DFT results

hexagonal AlInS₃ (space group P6₁, No. 169) was studied in G0W0 from r²SCAN, before the exciton, where its computed G0W0 band gap without excitonic effects equals 3.91 eV.
A (101̄0) slab of trigonal IrRu₂O₆ (space group P321, No. 150) was studied in r2SCAN, where its work function equals 5.46 eV.
A (1 0 5) slab of tetragonal InCdAgS₃ (space group I4̄2d, No. 122) was studied in r²SCAN+rVV10, where its E_surf equals 0.60 J/m^2.
hexagonal V₃Zn₂O₈ (space group P6₃mc, No. 186) was studied in r²SCAN+U, where its compression modulus equals 163 GPa.
monoclinic K₃BP₂ (space group C2/c, No. 15) was studied in r2SCAN, where its compression modulus equals 20 GPa.
Ag3CuTa8F48 (space group P-1) was studied in HSE06, where its computed band gap E_g equals 3.13 eV.
Within r²SCAN, against HSE06's band edges, interstitial Be in Bi3ScO6 (space group R-3) is found to have a donor depth below E_c of 1.09 eV and a depth of the deepest CTL from the closest band edge of 1.09 eV.
Within r²SCANh, tetragonal Ga₇BiAg₁₆B₈S₃₂ (space group I4̄, No. 82) is found to have a computed E_gap with SO coupling of 1.85 eV, a D_calc of 4.80 g/cm3 and a formation energy with respect to competing phases of 41 meV per atom.
orthorhombic In₂₀ScLa₁₁O₄₈ (space group F222, No. 22) was studied in HSE06, where its computed band gap E_g equals 3.63 eV.
Within r²SCAN0, CaCF6 (space group Fm-3m) (no spin) is found to have an atomic volume of 13.3 A^3/atom.
orthorhombic Nd₃N₂SeBr (space group Pnma, No. 62) was studied in the study of doping limits (r²SCAN, against HSE06's band edges), where its E_C − E_F at the n-type doping limit equals 0.17 eV, its p-type dopability limit above the valence band edge equals 1.08 eV and its lower of the n-type and p-type doping limits equals 0.17 eV.
Within RPBE, AlB2-type magnesium diboride (remark: −0.66 eV and −0.56 eV on other faces) is found to have a nitrogen adsorption energy calculated with the RPBE functional of -0.20 eV.
Within r²SCAN+U, orthorhombic Mo₁₆PtMg₇O₃₂ (space group Fmm2, No. 42) is found to have a net magnetization of 0.00 μB/atom.
Within vdW-DF3-opt2, trigonal PbTe₂ (space group P3̄m1, No. 164) is found to have an atomic volume of 33.1 A^3/atom.
orthorhombic CrPr₂N₃ (space group Immm, No. 71) was studied in r²SCAN+rVV10 (remark: 4f moments left out), where its highest magnetic moment on any atom equals 2.05 μ_B, its volume magnetization μ_0M equals 0.00 T, its abs(P(E_F)) equals 0.00 % and its energy of the lowest non-ferromagnetic order relative to the ferromagnetic state equals -174 meV per magnetic atom.
Within r2SCAN, a (4 1 1) slab of β-zirconium (remark: perhaps lowered by a distortion) is found to have an E_surf of 1.60 J/m^2. In the lab, Zr (α (hcp), P63/mmc) shows a mean surface energy of 1.9 J/m².